First-principles data

Calculations on Zn_Ga-Fe_Ga in wurtzite GaN (charge -1, spin 5/2, about Cs symmetry, nucleus: N with 2 Ga at 1.91 Å, 1 Fe at 1.92 Å and 1 Zn at 2.03 Å, 1.92 Å from the atom with the most spin) with HSE06 yield a ¹⁴N HFC principal value A_ii (lowest in magnitude) of 4.06 MHz, an intermediate-magnitude principal value of the ¹⁴N hyperfine tensor of 4.83 MHz, a ¹⁴N hyperfine A-tensor eigenvalue with the largest absolute value of 7.12 MHz and a core-polarization contribution to the ¹⁴N isotropic hyperfine coupling constant of -1.95 MHz.
Calculations on the reaction 1/2 H2(g) → H(surface) on Ge(111), each top Ge atom capped by one H, after adsorption of 6.4 H nm⁻² (lateral cell area of 1.25 nm²) with rev-vdW-DF2//r2SCAN+rVV10 (remark: r2SCAN+rVV10 missed its lab check on metals; a rebuilt layer, which a real surface needn't reach) yield a cumulative average reaction energy up to this coverage, starting from zero of 0.24 eV and a mean reaction energy between 4.8 nm⁻² and this coverage of 0.21 eV.